With r²SCAN+D3(BJ), we obtain for In$_3$Al$_2$P$_4$Sb (No. 44) a volume per atom of 24.8 Å3/atom.

Calculations on Mg$_2$ZnSSe$_2$ (No. 156) with r²SCAN yield a volume per atom of 23.9 Å3/atom.